Within ωB97M-V//r2SCAN+rVV10, CH3F adsorbed on α-cristobalite SiO2(101) with 4.9 × 10¹⁴ single silanols per cm² (coverage 0.61 per nm², intact) (remark: the same calculation in r2SCAN+rVV10 missed its lab check) is found to have an electronic adsorption energy ΔE_ads, exothermic negative of -0.40 eV.